Calculated properties

[DFT-PBEsol] Sc-doped monoclinic HfO2 (P21/c) with Sc on 6.25% of cation sites and charge-compensating vacancies on 1.56% of O sites, clamped to the polar phase's (001) plane at +2% biaxial strain, in its own lowest orientation, one quasi-random Hf30Sc2O63 cell (remark: not checked against measurements): shortest edge of the pseudocubic cell = 5.118 Å, middle edge of the pseudocubic cell = 5.118 Å, longest edge of the pseudocubic cell = 5.326 Å